[DFT (r2SCAN)] hexagonal TiGaAl in P-6m2: calculated band gap = 0.00 eV
[DFT (LDA)] InAl5P4Sb2 in P3m1: formation enthalpy = -0.35 eV/atom
[r2SCAN-L] trigonal Ga4N2PAs in P3m1: formation enthalpy = -0.23 eV/atom
[DFT-PBEsol] tetragonal Sr5MgN2Sb2 in I4/mmm (remark: doubtful: the cell and its end members may not have kept one structure): enthalpy of mixing ΔH_mix from the Pm-3m end members Sr3NSb and Mg3NSb = 7.136 meV/atom
[DFT-PBEsol] Zn2GaAl in C2/m (remark: without LO-TO splitting): maximum zone-center phonon frequency (no LO-TO splitting) = 269 cm⁻¹
[DFT-PBEsol] tetragonal KAg2CuO2 in I4/mmm (remark: doubtful: the cell is unstable against strain in DFT): elastic stiffness coefficient c11 = -8.71 GPa, elastic stiffness coefficient c12 = 183.2 GPa, elastic stiffness coefficient c13 = 42.83 GPa, elastic stiffness coefficient c33 = 116.0 GPa, elastic stiffness coefficient c44 = -19.21 GPa
[DFT (LDA)] tetragonal AlCo2Ni in P4/mmm: electronic DOS in a window of about ±0.2 eV centered on the Fermi energy = 1.256 states/eV per atom, average v_F = 1.898 10⁵ m/s, degree of spin polarisation around E_F = -69.31 %, maximum site-projected spin moment = 1.274 μB
[hybrid DFT (HSE06)] orthorhombic IrAsTe in Pmn21: electron effective mass = 0.40 m0
[PBEsol+DMFT] rhombohedral MnPbO3 in R-3: calculated band gap = 2.19 eV
[DFT (r2SCAN)] monoclinic ZnCdHgAsI3 in Pm: Cd–neighbour distance averaged over the 4 closest atoms = 2.808 Å, Zn–neighbour distance averaged over the 4 closest atoms = 2.646 Å
[PET-OMat-S (machine-learned potential)] hexagonal Ti4InC2P in P-6m2: arithmetic mean of the Voigt and Reuss shear moduli = 94.53 GPa, E_VRH = 231.3 GPa, elastic stiffness coefficient c11 = 258.8 GPa, elastic stiffness coefficient c12 = 74.02 GPa, elastic stiffness coefficient c13 = 81.67 GPa, elastic stiffness coefficient c33 = 264.2 GPa
[DFT-PBEsol] monoclinic SrV2O6 in C2/m, pressurized to 4 GPa: calculated band gap = 2.31 eV
[hybrid DFT (HSE06)] CdScS2 in R-3m, on the lattice of MgScS2: calculated band gap = 0.00 eV
[DFT-PBEsol] cubic Rb4HCl3 in Pm-3m: double refraction (n_e − n_o) = 0.000
[PET-OMat-S (machine-learned potential)] MgTaAu2 in I4/mmm: bulk modulus K = 136 GPa
[hybrid DFT (HSE06)] tetragonal RbI2 in I4/mmm: cell volume per atom = 54.7 A^3/atom